Calculated properties

Crystal & Space group & System & Functional & Result & lab value \\
\hline
colquiriite-type LiCaCoF₆ & - & (21̄1̄4) facet, spin polarization neglected & r2SCAN meta-GGA & E_surf 0.8 J/m^2 & - \\
RbZnSn₃ & Cmcm, orthorhombic & (010) facet & r2SCAN meta-GGA & WF 2.1 eV & - \\
La₄O₄Se₃ & Amm2, orthorhombic & - & r2SCAN meta-GGA & total magnetic moment per atom 0.0 μ_B/atom & - \\
ordered CdTe₀.₈Se₀.₂ & I4̄, tetragonal & (310) facet & r²SCAN+rVV10 & E_surf 0.5 J/m^2 & - \\
Mg₂MnTa₂O₈ & C2/c, monoclinic & - & r²SCAN+U & total magnetic moment per atom 0.0 μ_B/atom & - \\
CuScS₂ & P3m1, trigonal & - & r²SCAN+rVV10 & incompressibility 94 GPa & - \\
Cu2GeTeSe2 & Imm2 & - & r2SCAN meta-GGA & calculated electronic band gap 0.0 eV & - \\
Nb₃Ga₂C & P4₁32, cubic & - & r2SCAN meta-GGA & incompressibility 201 GPa & - \\
K2Zr(BO3)2 & R-3m & - & r2SCAN meta-GGA & heat of formation -2.8 eV/atom & - \\
PaCo3 & Pm-3m & - & OFR2 & total magnetic moment per atom 0.3 μ_B/atom & - \\
Mg₂RuO₄ & P4₁22, tetragonal & - & r²SCAN+DMFT at 600 K, paramagnetic & maximum DMFT instantaneous local moment √⟨m_z²⟩ 1.99 μB; maximum persistent local moment μ_loc (one Cartesian component, paramagnetic DMFT) 1.52 μB; PM-phase electronic gap within DMFT 0.0 eV & - \\
Ca₂TaMoO₆ & P2₁/c, monoclinic & double counting: following, kelvin: 600 & r²SCAN+DMFT at 600 K, paramagnetic & DMFT gap in the paramagnetic phase 2.2 eV; maximum persistent local moment μ_loc (one Cartesian component, paramagnetic DMFT) 2.73 μB; maximum DMFT instantaneous local moment √⟨m_z²⟩ 2.90 μB & - \\
ordered Cd₀.₇₅Zn₀.₂₅Se & P4̄3m, cubic & - & r²SCAN+rVV10 & incompressibility 57 GPa & - \\
Hf₂MoO₆ & P1̄, triclinic & - & r²SCAN+U & incompressibility 239 GPa & - \\
Be(OH)₂ & P2₁2₁2₁, orthorhombic & - & r²SCAN+rVV10 & ρ 2.00 g/cm^3; decomposition energy (negative if stable) -8 meV atom⁻¹; cohesive energy 4.71 eV/atom & density 1.92 g/cm³ (behoite (β)), cohesive energy 517.98 kcal/mol (single crystal, atomization enthalpy at 298.15 K) \\
BaGe2 & Pnma & - & derived from G0W0@HSE06 & G₀W₀ quasiparticle gap opening relative to HSE06 0.25 eV & - \\